Simulation summary

[r²SCAN+rVV10] CaPb₄Se₅ [I4/m, tetragonal]: bulk modulus = 54 GPa